crystal; space group; theory; RPBE molecular adsorption energy of CO [eV]
Y₂AuZn₁₆ (0001) surface; R3m; RPBE; -0.65